TaAg2CuSe4 (space group P-42m, tetragonal) by PET-OMat-S (machine-learned potential) (remark: doubtful: the cell and its end members may not have kept one structure) => Cu3TaSe4–Ag3TaSe4 mixing energy (P-43m endmembers as reference) -6.126 meV atom⁻¹